At the GGA-PBE level, Hf2GeSiO8 in I-4 (remark: doubtful: it includes the strain energy of another functional's geometry) shows a ΔHf of -2.8 eV per atom.